Calculated properties

With PET-OMat-S (machine-learned potential), we obtain for Fe4 Ga4 Y3 (I-43m) an enthalpy of formation of -0.3 eV per atom.